| Crystal | Space group | Case | Functional | Result |
|---|---|---|---|---|
| monoclinic ScSr2SbO6 | - | - | r2SCAN | K_0 159 GPa |
| HgCu2SiTe3S | #8 | temperature: 300, mass of: S, mass: 127.6 | Boltzmann equation in r2SCAN, with S's mass set to 127.6 | coherence fraction κ_C/(κ_P + κ_C) at 300 K from r2SCAN BTE calculations with one element's mass modified 10.59 %; r2SCAN BTE 4ph share of heat-carrying phonon scattering at T = 300 K with mass substitution on one element 27.3 %; phonon mean free path at 50% cumulative lattice thermal conductivity at 300 K (BTE, r2SCAN, one element's mass changed) 16.7 nm; κ_L along a at 300 K (BTE, r2SCAN, one element's mass modified) 0.97 W m-1 K-1; b-direction κ_ph at 300 K from the Peierls–Boltzmann equation at the r²SCAN level, with one element assigned a different atomic mass 1.04 W m-1 K-1; c-axis lattice thermal conductivity at 300 K from the Boltzmann transport equation in r2SCAN with the atomic mass of one element altered 0.93 W m-1 K-1 |